Computed values

## amorphous In-Ga-Zn-O (In:Ga:Zn = 1:1:4), O atom (neighbours Zn at 1.92 Å (which has 4 O), Zn at 2.04 Å (4 O), Ga at 2.08 Å (4 O), In at 2.12 Å (5 O); 2.49 Å from the defect) at an O vacancy (charge 0; the missing O was bonded to 2 Ga and 2 Zn; nearest metals Ga at 1.5 Å, Ga at 1.6 Å, Zn at 2.5 Å, Zn at 2.8 Å and Zn at 3.3 Å), broadening = 1 eV, energy calibrated to expt. ZnO peak
LAK with a full core hole on r²SCAN geometries results
remark: such values missed their lab check; a learned potential made the glass; includes a lasting rearrangement of the glass
onset of the O K-edge absorption (where the cross-section reaches 0.25 Mb): 531.38 eV
centroid of the O K-edge absorption (over 528 to 548 eV): 538.57 eV
peak energy of the O K-edge absorption (1st of 2 peaks): 533.9 eV
peak energy of the O K-edge absorption (2nd of 2 peaks): 538.8 eV

## non-crystalline Ga-Zn oxide of metal composition Ga:Zn = 5:1, O atom (neighbours Ga at 1.83 Å (which has 4 O), Ga at 1.87 Å (5 O), Zn at 2.07 Å (5 O)), defect-free quenched configuration #2, spectral broadening 1 eV, measured ZnO peak used as the energy calibration standard
r²SCAN with a full core hole results
remark: such values missed their lab check; a learned potential made the glass
onset of the O K-edge absorption (where the cross-section reaches 0.25 Mb): 532.73 eV
centroid of the O K-edge absorption (over 528 to 548 eV): 538.58 eV
peak energy of the O K-edge absorption (1st of 2 peaks): 535.0 eV
peak energy of the O K-edge absorption (2nd of 2 peaks): 537.5 eV

## amorphous In-Zn oxide (In:Zn = 2:1), O atom (neighbours In at 2.12 Å (which has 5 O), In at 2.16 Å (6 O), In at 2.18 Å (5 O), In at 2.24 Å (5 O)), defect-free, quenched sample 2, 1 eV broadening, energy scale calibrated to ZnO's measured peak
r²SCAN with half a core hole results
remark: such values missed their lab check; a learned potential made the glass
onset of the O K-edge absorption (where the cross-section reaches 0.25 Mb): 531.69 eV
centroid of the O K-edge absorption (over 528 to 548 eV): 538.39 eV
peak energy of the O K-edge absorption (1st of 3 peaks): 533.7 eV
peak energy of the O K-edge absorption (2nd of 3 peaks): 539.1 eV
peak energy of the O K-edge absorption (3rd of 3 peaks): 541.5 eV

## Ga$_{2}$O$_{3}$ with an amorphous structure, O atom (neighbours Ga at 1.81 Å (which has 4 O), Ga at 1.85 Å (5 O), Ga at 1.96 Å (3 O); 2.5 Å from the defect) at an O vacancy (charge 0; the missing O was bonded to 2 Ga; nearest metals Ga at 1.4 Å, Ga at 1.6 Å, Ga at 2.7 Å, Ga at 3.6 Å and Ga at 3.6 Å), broadening = 1 eV, energy calibrated to expt. ZnO peak
r²SCAN with a full core hole results
remark: such values missed their lab check; a learned potential made the glass
onset of the O K-edge absorption (where the cross-section reaches 0.25 Mb): 533.08 eV
centroid of the O K-edge absorption (over 528 to 548 eV): 539.18 eV
peak energy of the O K-edge absorption (1st of 3 peaks): 534.4 eV
peak energy of the O K-edge absorption (2nd of 3 peaks): 536.3 eV
peak energy of the O K-edge absorption (3rd of 3 peaks): 544.3 eV

## amorphous In-Ga-Zn-O (In:Ga:Zn = 2:1:2), O atom (neighbours Zn at 1.93 Å (which has 4 O), In at 2.04 Å (5 O), In at 2.20 Å (6 O)), defect-free quenched configuration #6, spectral broadening 1 eV, measured ZnO peak used as the energy calibration standard
r²SCAN with a full core hole results
remark: such values missed their lab check; a learned potential made the glass
onset of the O K-edge absorption (where the cross-section reaches 0.25 Mb): 531.22 eV
centroid of the O K-edge absorption (over 528 to 548 eV): 538.32 eV
peak energy of the O K-edge absorption (1st of 4 peaks): 532.9 eV
peak energy of the O K-edge absorption (2nd of 4 peaks): 535.2 eV
peak energy of the O K-edge absorption (3rd of 4 peaks): 542.8 eV
peak energy of the O K-edge absorption (4th of 4 peaks): 545.4 eV

## non-crystalline Ga-Zn oxide of metal composition Ga:Zn = 2:1, O atom (neighbours Ga at 1.83 Å (which has 4 O), Zn at 1.96 Å (4 O), Zn at 2.00 Å (4 O)), defect-free quenched configuration #4, spectral broadening 1 eV, measured ZnO peak used as the energy calibration standard
LAK with a full core hole on r²SCAN geometries results
remark: such values missed their lab check; a learned potential made the glass
onset of the O K-edge absorption (where the cross-section reaches 0.25 Mb): 532.39 eV
centroid of the O K-edge absorption (over 528 to 548 eV): 538.17 eV
peak energy of the O K-edge absorption (1st of 2 peaks): 534.4 eV
peak energy of the O K-edge absorption (2nd of 2 peaks): 538.6 eV

## non-crystalline In-Ga oxide of metal composition In:Ga = 3:1, O atom (neighbours In at 2.05 Å (which has 4 O), In at 2.14 Å (6 O), In at 2.22 Å (6 O), In at 2.51 Å (6 O)), defect-free quenched configuration #7, spectral broadening 1 eV, measured ZnO peak used as the energy calibration standard
LAK with a full core hole on r²SCAN geometries results
remark: such values missed their lab check; a learned potential made the glass
onset of the O K-edge absorption (where the cross-section reaches 0.25 Mb): 531.48 eV
centroid of the O K-edge absorption (over 528 to 548 eV): 537.88 eV
peak energy of the O K-edge absorption (1st of 3 peaks): 533.9 eV
peak energy of the O K-edge absorption (2nd of 3 peaks): 537.1 eV
peak energy of the O K-edge absorption (3rd of 3 peaks): 541.0 eV

## amorphous In-Ga oxide (In:Ga = 2:1), O atom (neighbours In at 2.07 Å (which has 5 O), In at 2.08 Å (5 O), In at 2.24 Å (6 O)), defect-free, quenched sample 5, 1 eV broadening, energy scale calibrated to ZnO's measured peak
r²SCAN with a full core hole results
remark: such values missed their lab check; a learned potential made the glass
onset of the O K-edge absorption (where the cross-section reaches 0.25 Mb): 530.69 eV
centroid of the O K-edge absorption (over 528 to 548 eV): 538.25 eV
peak energy of the O K-edge absorption (1st of 3 peaks): 532.7 eV
peak energy of the O K-edge absorption (2nd of 3 peaks): 537.1 eV
peak energy of the O K-edge absorption (3rd of 3 peaks): 539.8 eV

## amorphous In-Ga-Zn oxide (In:Ga:Zn = 1:2:1), O atom (neighbours Ga at 1.85 Å (which has 4 O), Ga at 2.08 Å (5 O), In at 2.12 Å (5 O); 2.16 Å from the defect) at an O vacancy (charge +2; the missing O was bonded to 1 In and 3 Ga; nearest metals In at 2.0 Å, Ga at 2.3 Å, Ga at 2.3 Å, Ga at 2.6 Å and Ga at 3.4 Å), 1 eV broadening, energy scale calibrated to ZnO's measured peak
r²SCAN with a full core hole results
remark: such values missed their lab check; a learned potential made the glass; includes a lasting rearrangement of the glass
onset of the O K-edge absorption (where the cross-section reaches 0.25 Mb): 531.53 eV
centroid of the O K-edge absorption (over 528 to 548 eV): 538.44 eV
peak energy of the O K-edge absorption (1st of 3 peaks): 534.3 eV
peak energy of the O K-edge absorption (2nd of 3 peaks): 537.6 eV
peak energy of the O K-edge absorption (3rd of 3 peaks): 546.7 eV

## amorphous In-Ga-Zn-O (In:Ga:Zn = 2:1:1), O atom (neighbours In at 2.04 Å (which has 6 O), Zn at 2.09 Å (5 O), In at 2.23 Å (6 O), In at 2.26 Å (7 O)), defect-free quenched configuration #8, spectral broadening 1 eV, measured ZnO peak used as the energy calibration standard
LAK with a full core hole on r²SCAN geometries results
remark: such values missed their lab check; a learned potential made the glass
onset of the O K-edge absorption (where the cross-section reaches 0.25 Mb): 531.34 eV
centroid of the O K-edge absorption (over 528 to 548 eV): 538.57 eV
peak energy of the O K-edge absorption (1st of 5 peaks): 533.0 eV
peak energy of the O K-edge absorption (2nd of 5 peaks): 534.9 eV
peak energy of the O K-edge absorption (3rd of 5 peaks): 537.2 eV
peak energy of the O K-edge absorption (4th of 5 peaks): 540.8 eV

## non-crystalline Ga-Zn oxide of metal composition Ga:Zn = 1:1, O atom (of a hydroxyl; neighbours Ga at 1.86 Å (which has 4 O), Zn at 2.02 Å (4 O); H at 0.986 Å; 0.99 Å from the defect) at interstitial H (charge +1; as a hydroxyl; nearest metals Ga at 2.3 Å, Ga at 2.3 Å, Zn at 2.4 Å, Ga at 2.7 Å and Zn at 3.0 Å), broadening = 1 eV, energy calibrated to expt. ZnO peak
r²SCAN with a full core hole results
remark: such values missed their lab check; a learned potential made the glass; includes a lasting rearrangement of the glass
onset of the O K-edge absorption (where the cross-section reaches 0.25 Mb): 533.80 eV
centroid of the O K-edge absorption (over 528 to 548 eV): 539.50 eV
peak energy of the O K-edge absorption (1st of 2 peaks): 536.9 eV
peak energy of the O K-edge absorption (2nd of 2 peaks): 538.8 eV

## non-crystalline In-Zn oxide of metal composition In:Zn = 5:1, O atom (neighbours In at 2.10 Å (which has 5 O), In at 2.16 Å (6 O), In at 2.23 Å (6 O), In at 2.38 Å (6 O)), 1 eV broadening applied, energies calibrated with the experimental ZnO peak, for defect-free quenched realization 7 after reorganising to a lower-energy structure
r²SCAN with a full core hole results
remark: such values missed their lab check; a learned potential made the glass
onset of the O K-edge absorption (where the cross-section reaches 0.25 Mb): 531.36 eV
centroid of the O K-edge absorption (over 528 to 548 eV): 538.22 eV
peak energy of the O K-edge absorption (1st of 3 peaks): 533.2 eV
peak energy of the O K-edge absorption (2nd of 3 peaks): 535.9 eV
peak energy of the O K-edge absorption (3rd of 3 peaks): 539.7 eV